Simulation summary

1. Ti2Nb2In, (010) thin film, thickness t ≈ 11 Å (ordered-cell indices), Al substitution at the outermost In sites: DFT (PBEsol) net magnetic moment 0.0 μB/atom
2. YbMn2Ge2 in I4/mmm, (100) surface, 3.9 Å thick layer: DFT (PBEsol) net magnetic moment 1.2 μB/atom